Simulation summary

[r2SCAN] AgIn (P21/m, No. 11): absorption of a small sphere in water (400 to 700 nm) = 8.3 μm²/μm³, absorption of a small sphere in water (700 to 1350 nm) = 2.2 μm²/μm³
[r2SCAN] Mg6AgZn2 (P-3m1, No. 164): absorption of a small sphere in water (400 to 700 nm) = 6.3 μm²/μm³, absorption of a small sphere in water (700 to 1350 nm) = 1.5 μm²/μm³
[r²SCAN+rVV10 shifted to the HSE06 gap] Ag2MnGeTe4 (I-42m, No. 121): refractive index at 589 nm (across c) = 2.95, refractive index at 589 nm (along c) = 3.11
[r²SCAN+rVV10 shifted to the HSE06 gap] RbTl2BiBr6 (R3, No. 146): refractive index at 589 nm (across c) = 2.12, refractive index at 589 nm (along c) = 2.09